DFT results

atomic N adsorbed on dried amorphous SiO2, with strained, exposed Si and 1.4 free OH per nm², coverage 0.69 per nm² by r2SCAN+rVV10 (remark: one small patch, and a learned potential made the glass; the surface is metastable, as it has a lower form; a bond of the surface opens) -> slab deformation energy 2.94 eV, interaction energy between the deformed adsorbate and the deformed surface -4.69 eV, dispersion component of the adsorption energy from the nonlocal correlation functional -0.06 eV, change in vibrational zero-point energy (ZPE) due to adsorption 0.10 eV, harmonic wavenumber of the highest-frequency adsorbate mode 1039 cm⁻¹